Calculated properties

1. Y2SiTe (R-3m): DFT-HSE06 (remark: without scattering by electrons; metallic, and in good metals electrons carry most of the heat; the lattice part leaves out scattering by electrons, so may be too high) phonon thermal conductivity along a at 300 K from the BTE with HSE06 force constants 12.24 W m-1 K-1, HSE06 phonon thermal conductivity in the b direction at 300 K from Boltzmann transport theory 12.24 W m-1 K-1, κL along c at 300 K (HSE06, phonon BTE) 12.98 W m-1 K-1, direction-averaged LTC in the isotopically pure limit at 300 K (phonon BTE at the HSE06 level) 13.18 W m-1 K-1, HSE06 lattice thermal conductivity along the most conductive direction at 300 K 12.98 W m-1 K-1
2. KCuZrS₃ (Cmcm): r²SCAN+rVV10 mean atomic volume 21.1 Å³/atom
3. MgZr₃C₂ (P6₃/mmc): DFT-r2SCAN enthalpy of formation -0.72 eV atom⁻¹
4. Na2PdSe2 (Cmc21): DFT-r2SCAN total magnetic moment per atom 0.00 Bohr magnetons per atom
5. YS2 (C2/m): DFT-HSE06 computed Eg^dir 3.15 eV, computed E_gap with SO coupling 2.86 eV, theoretical density 3.71 g/cc, energy above the lowest-energy combination of other phases 9 meV/atom; vs experimental value: YS2 (phase not stated): density 4.25 g/cm³
6. γ-Nb₄N₃, gap: HSE06: r²SCAN, with independent particles layer thickness d (OD = 3, λ = 193 nm) 57 nm, optical constant n of the film at a wavelength of 193 nm 1.93, film extinction coefficient at 193 nm 1.87
7. K₂SrCdSb₂ (Pmc2₁): Boltzmann equation in the hybrid HSE06 coherence (tunnelling) conductivity normalised to total κL at 300 K (HSE06 + BTE) 15.55 %, HSE06 anisotropy ratio (max/min) of the lattice thermal conductivity at 300 K 1.86, κL along the lowest-κL direction (HSE06, 300 K) 0.59 W m-1 K-1, HSE06 average phonon linewidth-to-frequency ratio at 300 K 2.5 %, mean phonon thermal conductivity at 300 K from Boltzmann transport with the HSE06 hybrid functional 0.85 W m-1 K-1
8. SrMnCl₄ (P2/c): r²SCAN+U+rVV10 computed Eg^dir 4.77 eV